{"compound": "Au4In3Sn3Sb2", "space_group": "Cm", "system": "neutral Sn-on-In antisite (site 3 of 3), 36-atom cell", "method": "PBEsol", "mean density of states in a window of roughly ±0.4 eV centred on EF [states/eV per atom]": 0.411}
{"compound": "CaHgO2", "space_group": "R-3m", "system": "(11-20) surface, 7.1 Å film", "method": "HSE12", "ionization potential (IP) [eV]": 6.18}
{"compound": "Ti5Sn3", "space_group": "P63/mcm", "system": "As substituting for Sn, 8.33% As", "method": "PBEsol", "mean density of states in a window of roughly ±0.4 eV centred on EF [states/eV per atom]": 0.899}
{"compound": "YPd3AuB", "space_group": "P-31m", "method": "r²SCAN+SOC", "mean density of states in a window of roughly ±0.4 eV centred on EF [states/eV per atom]": 0.369}
{"compound": "MgZn5S3Te3", "space_group": "P3m1", "system": "neutral Zn-on-Te antisite (site 3 of 3), 36-atom cell", "method": "PBEsol", "remark": "doubtful: the moment doesn't fit the electron count, so bands are partly filled on this k-mesh", "total magnetic moment per cell [μ_B]": 1.878, "largest atomic spin magnetic moment [μ_B]": 0.210}
{"compound": "Pd3Pt5Si2Ge6", "space_group": "Pm", "system": "neutral Pt vacancy (next to 4 Ge, 2 Pd, 2 Pt and 2 Si), 32-atom cell", "method": "PBEsol", "mean density of states in a window of roughly ±0.4 eV centred on EF [states/eV per atom]": 0.280}
{"compound": "V5Pd7", "space_group": "C2/m", "system": "(100) surface, 8.1 Å film", "method": "HSE06", "remark": "doubtful: the cells may be in different spin or electronic states, so their differences needn't come from the stated change", "electron work function [eV]": 4.37}
{"compound": "orthorhombic Cd₂SnO₄", "system": "substitutional Li on the Cd site, 1 of 8 replaced", "method": "TASK", "total magnetic moment per cell [μ_B]": 1, "largest atomic spin magnetic moment [μ_B]": 0.178}
{"compound": "Sc2Pd3Al", "space_group": "P-3m1", "method": "r²SCAN", "a [angstrom]": 4.546, "unit-cell edge length c [angstrom]": 11.13, "theoretical density [g cm⁻³]": 7.272, "nearest-neighbor distance averaged over all atoms [angstrom]": 2.721, "minimum interatomic distance [angstrom]": 2.695}
{"compound": "cubic ZnTe", "system": "substitutional Sn on the Te site, 1 of 16 replaced", "method": "PBEsol", "remark": "doubtful", "calculated maximum gap around the Fermi energy [eV]": 0.854, "lab value": "undoped ZnTe (sphalerite, F-43m): band gap 2.25 eV (at Γ)"}
{"compound": "Cr₂CuAgSbS₆", "space_group": "No. 5", "method": "M05-2X", "magnetization M [μ_B/atom]": 0.45}
{"compound": "La₂GeMoO₈", "space_group": "No. 82", "system": "neutral missing O atom (next to 1 Mo), 24 atoms per supercell, pure elements as reference", "method": "WC", "remark": "doubtful: it includes the strain energy of another functional's geometry", "formation energy E_f [eV]": 5.12}
{"compound": "CdSnAs₂", "space_group": "No. 115", "method": "r²SCAN", "calculated occupied-unoccupied gap [eV]": 0.000}
{"compound": "ScBiSb₂Se₆", "system": "neutral missing Sb atom (3-fold site) in a sheet, 20 atoms per supercell, pure elements as reference", "method": "PBEsol", "formation energy E_f [eV]": 2.60}
{"compound": "K₂PbHfSe₄", "space_group": "No. 10", "method": "DD-RSH-CAM", "calculated maximum gap around the Fermi energy [eV]": 1.458, "calculated occupied-unoccupied gap [eV]": 1.458}
{"compound": "Ca₃Bi₂Sb", "space_group": "No. 193", "method": "PBEsol", "G_VRH [GPa]": 14.14, "Young's modulus E in the Hill approximation [GPa]": 37.64, "C11 [GPa]": 48.54, "C12 [GPa]": 36.98, "C13 [GPa]": 19.22, "C33 [GPa]": 88.60}
{"compound": "Au₈Ga₃Sn₂", "space_group": "No. 12", "system": "(100) surface plane, 13.4 Å thick layer", "method": "r²SCAN", "remark": "doubtful", "mean density of states in a window of roughly ±0.2 eV centred on EF [states/eV per atom]": 0.382}
{"compound": "HNiOCl", "space_group": "No. 186", "system": "(11-20) surface plane, 6.6 Å thick layer", "method": "HISS", "largest atomic spin magnetic moment [μ_B]": 1.751}
{"compound": "YScZn₆", "space_group": "No. 123", "system": "substitutional Au on the Zn site (next to 2 Sc, 2 Y and 10 Zn), 1 of 24 replaced", "method": "HISS", "mean density of states in a window of roughly ±0.4 eV centred on EF [states/eV per atom]": 0.224}
{"compound": "ZrPt₃S₂Se₆", "space_group": "No. 156", "system": "neutral antisite S on the Se sublattice (site 1 of 6), 36-atom simulation cell", "method": "r²SCAN+D3(BJ)", "average displacement of first-nearest-neighbor atoms away from the defect site [angstrom]": -0.039, "maximum displacement of a host atom from its unrelaxed position [angstrom]": 0.048}
{"compound": "IrNiSi", "space_group": "P4/nmm", "method": "PBEsol", "remark": "without LO-TO splitting", "ω_max(Γ) [cm⁻¹]": 452}
{"compound": "MnHg₃Se₄", "space_group": "No. 215", "method": "r²SCAN", "mean density of states in a window of roughly ±0.4 eV centred on EF [states/eV per atom]": 0.049, "degree of spin polarisation around EF [%]": 85.84, "largest atomic spin magnetic moment [μ_B]": 4.373}
{"compound": "CaCu2O3", "space_group": "Pmmn", "system": "Zr substituting for Ca, 1 in 8", "method": "r²SCAN", "a [angstrom]": 4.242, "b lattice parameter [angstrom]": 9.753, "unit-cell edge length c [angstrom]": 3.526, "average distance from the impurity site to the 6 nearest atoms [angstrom]": 2.129, "relative change in volume per atom [%]": 0.012}
{"compound": "FeIr₅", "space_group": "No. 8", "system": "(010) surface plane, 4.1 Å thick layer", "method": "PBEsol", "electron work function [eV]": 5.05}
{"compound": "Cu3Au-type ScIr₃", "method": "r²SCAN", "mean density of states in a window of roughly ±0.4 eV centred on EF [states/eV per atom]": 0.873}
{"compound": "Sc₂TiB₆", "space_group": "No. 191", "system": "(10-10) surface plane, 13.9 Å thick layer", "method": "r²SCAN", "mean density of states in a window of roughly ±0.2 eV centred on EF [states/eV per atom]": 0.304}
{"compound": "quadruple perovskite CaCu₃Mn₄O₁₂", "space_group": "No. 204", "method": "r²SCAN+rVV10", "calculated occupied-unoccupied gap [eV]": 0.130}
{"compound": "Zn₂HgBiI₃", "space_group": "No. 6", "method": "rSCAN", "remark": "doubtful: it includes the strain energy of another functional's geometry", "heat of formation [eV per atom]": -0.43}
{"compound": "V₄MoMn₅", "space_group": "No. 123", "system": "(110) surface plane, 4.0 Å thick layer", "method": "PBEsol", "remark": "doubtful", "mean density of states in a window of roughly ±0.2 eV centred on EF [states/eV per atom]": 1.198}
{"compound": "ZrTa₂", "space_group": "No. 194", "method": "PET-MAD-S 1.6 (machine-learned potential)", "lowest zone-centre optic mode frequency (negative when imaginary) [cm⁻¹]": 75.23}
{"compound": "TiVRuSi₂", "space_group": "No. 26", "method": "PET-OMat-S (machine-learned potential)", "atomic volume [Å^3/atom]": 14.1}
{"compound": "V4Mo5", "space_group": "I4/mmm", "method": "PBEsol", "C33 [GPa]": 440.3, "C44 [GPa]": 74.26, "Poisson's ratio from the Hill-averaged bulk and shear moduli": 0.325, "polycrystalline longitudinal sound velocity [km/s]": 6.504, "vt (polycrystal) [km/s]": 3.311, "elastic-constant Debye temperature TD [K]": 456.3}